Computed values

Task: estimate the r2SCAN+rVV10 result for Al2NaKSe4 [I422, No. 97].
Answer: crystallographic density Dx 3.71 g/cm^3, energy relative to the most stable decomposition products 26 meV atom⁻¹ and atomization energy per atom 3.79 eV per atom

Q: What does r2SCAN meta-GGA give for Be2Mn [Fd-3m, No. 227]?
A: The crystallographic density Dx is 4.32 g/cm^3, the atomization energy per atom is 3.85 eV per atom and the density of states at the Fermi level is 0.191 per eV per atom.
In experiments on Be2Mn (P63/mmc), the density is 4.494 g/cm³ (X-ray density).

Task: estimate the r2SCAN+rVV10 result for AcSb2O4I [C2/m, No. 12].
Answer: crystallographic density Dx 6.73 g/cm^3 and atomization energy per atom 4.80 eV per atom

Q: What does r2SCAN meta-GGA give for ZnBe4Se5 [I-4m2]?
A: The crystallographic density Dx is 4.52 g/cm^3, the energy relative to the most stable decomposition products is 17 meV atom⁻¹ and the atomization energy per atom is 3.83 eV per atom.

Q: What does r2SCAN+rVV10 give for CsSnF3 [Pm-3m]?
A: The crystallographic density Dx is 4.93 g/cm^3, the energy relative to the most stable decomposition products is 140 meV atom⁻¹ and the atomization energy per atom is 4.01 eV per atom.

Task: estimate the r2SCAN meta-GGA result for InMg2N [P63/mmc, No. 194].
Answer: crystallographic density Dx 4.34 g/cm^3, energy relative to the most stable decomposition products 52 meV atom⁻¹, atomization energy per atom 3.22 eV per atom and density of states at the Fermi level 0.26 per eV per atom

Q: What does r2SCAN+rVV10 give for ZrPbCl2 [P-6m2, No. 187]?
A: The crystallographic density Dx is 5.85 g/cm^3, the energy relative to the most stable decomposition products is 149 meV atom⁻¹, the atomization energy per atom is 4.31 eV per atom and the density of states at the Fermi level is 0.23 per eV per atom.

Q: What does r2SCAN meta-GGA give for Ga2InCdLa [I-4m2, No. 119]?
A: The crystallographic density Dx is 7.32 g/cm^3, the energy relative to the most stable decomposition products is 19 meV atom⁻¹, the atomization energy per atom is 3.13 eV per atom and the density of states at the Fermi level is 0.46 per eV per atom.

Q: What does r2SCAN meta-GGA give for K3PtH6 [Fm-3m]?
A: The crystallographic density Dx is 3.37 g/cm^3, the energy relative to the most stable decomposition products is 123 meV atom⁻¹, the atomization energy per atom is 2.55 eV per atom and the density of states at the Fermi level is 0.16 per eV per atom.

Task: estimate the r2SCAN+rVV10 result for BiCsSb [C2/m, No. 12].
Answer: crystallographic density Dx 5.70 g/cm^3 and atomization energy per atom 2.44 eV per atom

Task: estimate the r2SCAN meta-GGA result for InTlPd4Na2 [P4/mmm, No. 123].
Answer: crystallographic density Dx 9.43 g/cm^3, energy relative to the most stable decomposition products 47 meV atom⁻¹, atomization energy per atom 3.20 eV per atom and density of states at the Fermi level 0.25 per eV per atom

Q: What does DFT (PBEsol) give for SrAg2Sb2 [C2/m]?
A: The crystallographic density Dx is 7.16 g/cm^3 and the density of states at the Fermi level is 0.18 per eV per atom.